With DFT (r2SCAN), we obtain for Ta5Nb5Mo2 (C2/m) a ⟨q_Bader⟩(Ta) of 0.06 e, a ⟨q_Bader⟩(Nb) of 0.19 e and a ⟨q_Bader⟩(Mo) of -0.64 e.
Calculations on C1 Gd5 Ge3 (P63/mcm) with DFT (r2SCAN) yield a formation energy from the elements of -0.77 eV atom⁻¹.